PBEsol predicts that a sheet of ZrSnS4 (remark: doubtful: the gap is so narrow that the bands may be inverted) has a CBM effective mass of 0.37 mₑ.
As measured, O2 Si1 (amorphous) has an electron mass of 0.5 m_e (film, tunnelling effective mass, thermally grown thin oxide, Fowler-Nordheim tunnelling). PBEsol gives monoclinic O2 Si1 [C2/c] (under uniaxial strain of +0.8% in the [001] direction) a CBM effective mass of 0.55 mₑ.
PBEsol predicts that monoclinic Ba1 Ge1 K2 O4 [C2] (with the lattice vectors of K2PbGeO4) has a CBM effective mass of 0.41 mₑ.
PBE predicts that monoclinic Mg5 O7 Zn2 [C2/m] ((100) biaxial strain, ε = +1.5%) has a CBM effective mass of 0.29 mₑ.
PBE gives Pb3ZrTi2O9 [Pm] (-1% uniaxial strain along [010]) (remark: doubtful) a CBM effective mass of 0.96 mₑ.
PBEsol predicts that α-cristobalite-like CO2 has a CBM effective mass of 0.92 mₑ.
Experiment gives GaP (F-43m) an electron mass of 0.25 m_e (n-type, cyclotron mass, B along [100], pulsed-field cyclotron resonance). TASK gives wurtzite GaP [P63mc] (under uniaxial strain of +0.5% in the [1-100] direction) (remark: doubtful) a CBM effective mass of 0.32 mₑ.
PBEsol gives rhombohedral Cd1 O6 Si2 Zn1 [R3] (under biaxial strain of +4.5% in the (0001) plane, other dimensions fixed) a CBM effective mass of 0.27 mₑ.
r²SCAN gives GeSi2O6 [C2] (+1.5% uniaxial strain along [001]) a CBM effective mass of 0.53 mₑ.
GLLB-SC predicts that monoclinic S3 Se3 Sn2 Zr1 [Cm] has a CBM effective mass of 0.79 mₑ.
GLLB-SC predicts that trigonal ordered In0.5Al0.5Sb [P3m1] (under uniaxial strain of -1% in the [11-20] direction) has a CBM effective mass of 0.06 mₑ.
PBE gives rhombohedral Ag1 Br1 I1 Na1 [R3m] a CBM effective mass of 0.25 mₑ.
PBEsol gives orthorhombic Mg2 O4 Zr1 [Imma] (under uniaxial strain of +2% in the [010] direction) a CBM effective mass of 1.26 mₑ.
r²SCAN predicts that In2Ga3Al3N8 [Pm] (-3% biaxial strain in the (001) plane, other dimensions held) has a CBM effective mass of 0.24 mₑ.
GFN1-xTB (tight binding) predicts that monoclinic S1 Se1 W1 [Cm] (under biaxial strain of +1.6% in the (100) plane, other dimensions fixed) has a CBM effective mass of 0.66 mₑ.
LDA gives tetragonal Al1 B1 S4 Zn1 [I-4] a CBM effective mass of 0.69 mₑ.